When the (110) surface of SrPdCdGa<sub>2</sub> (P4/nmm, no. 129) (4.4 Å thick film) is calculated with GGA-PBEsol, the surface energy is 0.9 J/m². When the (010) surface of CoV<sub>2</sub>Se<sub>4</sub> (C2/m, no. 12) (8.3 Å thick film) is calculated with DFT-LDA (remark: doubtful: it includes the strain energy of another functional's geometry), the surface energy is 1.0 J/m². When the (100) surface of epsilon-Au<sub>3</sub>In (4.7 Å thick film) is calculated with GGA-PBE (remark: doubtful: it includes the strain energy of another functional's geometry), the surface energy is 0.7 J/m². When the (110) surface of B11 TiAg (P4/nmm) (6.1 Å film) is calculated with EAM (force field), the surface energy is 1.2 J/m². We ran SevenNet-0 (machine-learned potential) on the (010) surface of YInScAlN4 (Cm) (5.3 Å film) and found that its surface energy is 1.1 J/m². We ran r²SCAN on the (11-20) surface of wurtzite AlAs (P6<sub>3</sub>mc, no. 186) (8.0 Å thick film) (remark: doubtful: it includes the strain energy of another functional's geometry) and found that its surface energy is 0.8 J/m². When the (100) surface of NaMnP (P4/nmm) (11.1 Å film) is calculated with GGA-PBE (remark: doubtful: it includes the strain energy of another functional's geometry), the surface energy is 0.9 J/m². When the (010) surface of orthorhombic LiInSe<sub>2</sub> (8.6 Å thick film) is calculated with MACE-MPA-0+D3(BJ) (machine-learned potential), the surface energy is 0.6 J/m². We ran GGA-PBE on the (11-20) surface of Li<sub>2</sub>CdZnP<sub>2</sub> (R3m, no. 160) (6.3 Å thick film) and found that its surface energy is 0.6 J/m². When the (100) surface of PbSn<sub>4</sub>Se<sub>5</sub> (I4/mmm, no. 139) (4.3 Å thick film) is calculated with DFT-LDA (remark: doubtful: it includes the strain energy of another functional's geometry), the surface energy is 0.3 J/m². We ran SevenNet-l3i5 (machine-learned potential) on the (010) surface of In2SbBi (P21/m) (7.2 Å film) and found that its surface energy is 0.4 J/m². When the (110) surface of LiCd (Fd-3m, no. 227) (9.2 Å thick film) is calculated with DFT-LDA, the surface energy is 0.9 J/m². When the (010) surface of PdNiGe2 (Pmn21) (5.6 Å film) is calculated with GGA-PBEsol, the surface energy is 1.6 J/m². We ran GGA-PBEsol on the (11-20) surface of Ti<sub>2</sub>VCN<sub>2</sub> (P3m1, no. 156) (7.4 Å thick film) and found that its surface energy is 3.1 J/m². When the (100) surface of LaSbTe (P4/nmm, no. 129) (10.9 Å thick film) is calculated with DFT-LDA (remark: doubtful: it includes the strain energy of another functional's geometry), the surface energy is 1.0 J/m². When the (100) surface of Sb2POCl (P4/nmm) (5.8 Å film) is calculated with PBE+D3(BJ) (remark: doubtful: it includes the strain energy of another functional's geometry), the surface energy is 0.7 J/m². We ran GGA-PBE on the (010) surface of PdAg2ZnAl4 (Amm2) (7.4 Å film) (remark: doubtful: it includes the strain energy of another functional's geometry) and found that its surface energy is 0.9 J/m². When the (11-20) surface of CoNiSi4 (R-3m) (7.5 Å film) is calculated with revPBE (remark: doubtful: it includes the strain energy of another functional's geometry), the surface energy is 1.3 J/m². We ran GGA-PBE on the (110) surface of BSb (F-43m, no. 216) (9.3 Å thick film) and found that its surface energy is 1.2 J/m². When the (110) surface of Li<sub>4</sub>BaP<sub>2</sub> (I4<sub>1</sub>/amd, no. 141) (6.6 Å thick film) is calculated with vdW-DF-cx (remark: doubtful: it includes the strain energy of another functional's geometry), the surface energy is 0.8 J/m². We ran GGA-PBE on the (110) surface of rock salt CaO (Fm-3m, no. 225) (6.8 Å thick film) and found that its surface energy is 1.4 J/m². Experiment gives CaO (Fm-3m) a mean surface energy of 1.31 J/m² (296 K, total surface energy, heat of solution). When the (11-20) surface of ThPb (R-3m, no. 166) (8.7 Å thick film) is calculated with r²SCAN+SOC (remark: doubtful: it includes the strain energy of another functional's geometry), the surface energy is 0.9 J/m². When the (001) surface of Hf<sub>2</sub>TiC<sub>3</sub> (Immm, no. 71) (19.1 Å thick film) is calculated with PET-OMat-S (machine-learned potential), the surface energy is 3.1 J/m². When the (001) surface of Cu (Fm-3m) (3.6 Å film) is calculated with PBE+D3(BJ), the surface energy is 2.3 J/m². Measurements on Cu (Fm-3m) find a mean surface energy of 1.72 J/m² (solid at melting point).